DFT results

TiSeTe in No. 164 by LDA -> D(E) averaged from about 0.2 eV below to about 0.2 eV above E_F 0.553 states/eV per atom
NiAl in R-3m by PBE -> D(E) averaged from about 0.2 eV below to about 0.2 eV above E_F 0.716 states/eV per atom, average v_F 4.080 10⁵ m/s, ħω_p (directional average) 5.645 eV, ab-plane unscreened plasma frequency 5.663 eV, intraband plasma frequency ω_p (E ∥ c) 5.609 eV, product of resistivity and electron mean free path, averaged over directions 8.024 10⁻¹⁶ Ω m²
BaSrNb2O6 in P4/mmm by MS2 -> D(E) averaged from about 0.2 eV below to about 0.2 eV above E_F 0.258 states/eV per atom
B27 FeB by r2SCAN -> D(E) averaged from about 0.2 eV below to about 0.2 eV above E_F 0.777 states/eV per atom
RuCo3Si4 in No. 146, +1.5% biaxial strain in the (10-10) plane by PBEsol -> D(E) averaged from about 0.2 eV below to about 0.2 eV above E_F 0.584 states/eV per atom, near-E_F spin polarization -38.06 %, largest local magnetic moment (spin contribution) 0.270 μ_B, average of the two in-plane principal stresses (tension taken as positive) 5.950 GPa
FeNi2Ge in No. 123, -1% biaxial strain in the (001) plane by LDA (VWN) (remark: not the ground state) -> D(E) averaged from about 0.2 eV below to about 0.2 eV above E_F 0.845 states/eV per atom, average v_F 1.758 10⁵ m/s, near-E_F spin polarization -73.14 %, largest local magnetic moment (spin contribution) 1.899 μ_B
HfTaSe4 in P2/m, -1.2% biaxial strain in the (100) plane by PBE+D3(BJ) -> D(E) averaged from about 0.2 eV below to about 0.2 eV above E_F 0.346 states/eV per atom, strain energy 3.194 meV atom⁻¹, average of the two in-plane principal stresses (tension taken as positive) -1.910 GPa
NiGe in No. 216 by LDA -> D(E) averaged from about 0.2 eV below to about 0.2 eV above E_F 0.500 states/eV per atom, average v_F 8.180 10⁵ m/s, energy difference ΔE with respect to the Pm-3m phase 419.9 meV atom⁻¹
HfZrN in No. 65, on the lattice of HfTiN by vdW-DF-cx -> D(E) averaged from about 0.2 eV below to about 0.2 eV above E_F 0.468 states/eV per atom
W2CoAg in No. 47, on the lattice of Ru2CoAg by LAK -> D(E) averaged from about 0.2 eV below to about 0.2 eV above E_F 0.525 states/eV per atom, average v_F 4.302 10⁵ m/s, near-E_F spin polarization 6.87 %, largest local magnetic moment (spin contribution) 1.558 μ_B
ordered Hf0.5Ti0.5Si in No. 11, +2% uniaxial strain along [010], other dimensions held by PBE -> D(E) averaged from about 0.2 eV below to about 0.2 eV above E_F 0.276 states/eV per atom, strain energy 4.778 meV atom⁻¹, applied uniaxial stress (σ > 0 for tension) 4.755 GPa
MgTaHg6 in P-6m2 by BLYP -> D(E) averaged from about 0.2 eV below to about 0.2 eV above E_F 0.479 states/eV per atom
Fe2CuNi5 in No. 47, +0.5% biaxial strain in the (001) plane by RPBE -> D(E) averaged from about 0.2 eV below to about 0.2 eV above E_F 0.729 states/eV per atom, near-E_F spin polarization -52.24 %, largest local magnetic moment (spin contribution) 2.952 μ_B
ZrTi2CoSi4 in No. 6 by revPBE -> D(E) averaged from about 0.2 eV below to about 0.2 eV above E_F 0.647 states/eV per atom
RuPt in No. 123, +0.8% biaxial strain in the (001) plane by r2SCAN -> D(E) averaged from about 0.2 eV below to about 0.2 eV above E_F 1.349 states/eV per atom, average v_F 4.816 10⁵ m/s, strain energy 2.552 meV atom⁻¹, average of the two in-plane principal stresses (tension taken as positive) 3.409 GPa
rhombohedral Sb in No. 166, at 0.5 GPa by LDA (VWN) (remark: doubtful: the k-mesh, or the interpolation on it, may be too coarse) -> D(E) averaged from about 0.2 eV below to about 0.2 eV above E_F 0.072 states/eV per atom
CuGeO2 in No. 36, -1% biaxial strain in the (001) plane by PBE+D3 -> D(E) averaged from about 0.2 eV below to about 0.2 eV above E_F 0.318 states/eV per atom
Pb3Si5 in No. 38 by PBE -> D(E) averaged from about 0.2 eV below to about 0.2 eV above E_F 0.262 states/eV per atom
NbP in Pnma by r2SCAN -> D(E) averaged from about 0.2 eV below to about 0.2 eV above E_F 0.352 states/eV per atom
WTiSi2 in No. 25, +2% biaxial strain in the (001) plane by PBE -> D(E) averaged from about 0.2 eV below to about 0.2 eV above E_F 0.409 states/eV per atom, average v_F 5.979 10⁵ m/s
MnFePd3Ni3 in No. 38 by PBEsol -> D(E) averaged from about 0.2 eV below to about 0.2 eV above E_F 0.671 states/eV per atom, near-E_F spin polarization -44.63 %, largest local magnetic moment (spin contribution) 3.512 μ_B
HfWN in Cm by LDA -> D(E) averaged from about 0.2 eV below to about 0.2 eV above E_F 0.315 states/eV per atom
VSnS3Se in No. 156, +3.6% shear strain between [11-20] and [1-100] by LDA -> D(E) averaged from about 0.2 eV below to about 0.2 eV above E_F 0.289 states/eV per atom, near-E_F spin polarization 82.29 %, largest local magnetic moment (spin contribution) 1.319 μ_B
NaHg3 in Pm-3m, on the lattice of NaPb3 by AM05 -> D(E) averaged from about 0.2 eV below to about 0.2 eV above E_F 0.305 states/eV per atom, C11 6.68 GPa, C12 -3.28 GPa, C44 1.93 GPa
MoReS2Se2 in No. 187 by rSCAN -> D(E) averaged from about 0.2 eV below to about 0.2 eV above E_F 0.387 states/eV per atom
HfSi2CGe2 in No. 8 by RPBE (remark: doubtful) -> D(E) averaged from about 0.2 eV below to about 0.2 eV above E_F 0.345 states/eV per atom
BaPbO2S in No. 123, at 3 GPa by RPBE (remark: doubtful) -> D(E) averaged from about 0.2 eV below to about 0.2 eV above E_F 0.247 states/eV per atom
TaNbRu2 in I4/mmm, at 10 GPa by PBE -> D(E) averaged from about 0.2 eV below to about 0.2 eV above E_F 1.062 states/eV per atom, average v_F 4.223 10⁵ m/s
ScGaAl2P4 in No. 123, +2% biaxial strain in the (001) plane by r2SCAN -> D(E) averaged from about 0.2 eV below to about 0.2 eV above E_F 0.252 states/eV per atom, average of the two in-plane principal stresses (tension taken as positive) 3.667 GPa
V2AlC MAX phase, +2.4% uniaxial strain along [11-20] by LAK -> D(E) averaged from about 0.2 eV below to about 0.2 eV above E_F 0.538 states/eV per atom
TaWS4 in No. 187, at 1 GPa by LDA -> D(E) averaged from about 0.2 eV below to about 0.2 eV above E_F 0.391 states/eV per atom
Sn2S2SeTe in No. 156, +2% biaxial strain in the (0001) plane, other dimensions held by PBE+D3(BJ) -> D(E) averaged from about 0.2 eV below to about 0.2 eV above E_F 0.242 states/eV per atom, strain energy 6.955 meV atom⁻¹, average of the two in-plane principal stresses (tension taken as positive) 2.293 GPa